DFT results

HSE06 gives cubic MgHf₃N₄ in Pm3̄m (shear strain of +1.2% between the [001] and [110] directions) a density of states within about 0.2 eV of the Fermi level of 0.128 states/eV per atom, an energy relative to the unstrained cell of 0.901 meV/atom and a shear stress of 2.131 GPa. HSE06 predicts that GeSn in Pmna has a density of states within about 0.2 eV of the Fermi level of 0.027 states/eV per atom. vdW-DF3-opt1 predicts that orthorhombic Zr₂Zn₂Sn in Cmmm has a density of states within about 0.2 eV of the Fermi level of 0.458 states/eV per atom. MGGAC gives orthorhombic Hf₆TeSe₃ in Amm2 a density of states within about 0.2 eV of the Fermi level of 0.268 states/eV per atom. r2SCAN+SOC predicts that trigonal SnPbGe₂Te₆ in P312 (-0.5% biaxial strain parallel to (0001)) has a density of states within about 0.2 eV of the Fermi level of 0.309 states/eV per atom. OFR2 gives cubic NbFe₄Pd in F4̄3m a density of states within about 0.2 eV of the Fermi level of 0.962 states/eV per atom, a spin polarisation near the Fermi level of -42.44 % and a largest spin moment on one atom of 1.900 μB. HSE06 gives tetragonal TiNbSi in I4mm a density of states within about 0.2 eV of the Fermi level of 0.693 states/eV per atom and a mean Fermi velocity of 3.181 10⁵ m/s. HSE06 predicts that tetragonal PdCu₄ in I4/m has a density of states within about 0.2 eV of the Fermi level of 0.245 states/eV per atom, a shear modulus (Hill average) of 43.08 GPa, a Young's modulus (Hill average) of 116.9 GPa, an elastic constant C11 of 184.4 GPa, an elastic constant C12 of 104.4 GPa and an elastic constant C13 of 120.8 GPa. r²SCAN gives monoclinic Ti₃C₂ in C2/m a density of states within about 0.2 eV of the Fermi level of 0.406 states/eV per atom. LDA predicts that Ni2AlSi2 in P-3m1 has a density of states within about 0.2 eV of the Fermi level of 0.283 states/eV per atom. LDA gives orthorhombic W₂SiGe₃ in Amm2 a density of states within about 0.2 eV of the Fermi level of 0.231 states/eV per atom. r²SCAN predicts that La3P2Se in Immm (on the lattice of La3P2S) has a density of states within about 0.2 eV of the Fermi level of 0.286 states/eV per atom.